compound; case; theory; remark; M_tot (spin) for charge state 0 [μ_B]; d_min of the C atom (bond to Si, q = 0) [Å]; intrinsic atomic orbital (IAO) partial charge of C in charge state 0 [e]
interstitial C atom close to the interface between SiO2 and 4H-SiC(1-100); d = 1.2 Å into a-SiO2 (interface 2), coordination 1 C + 3 Si for charge +2 and 4 Si for charge -2; HSE; "one site in one model; the defect moves or rebonds away from this site"; 0.00; 1.832; -1.11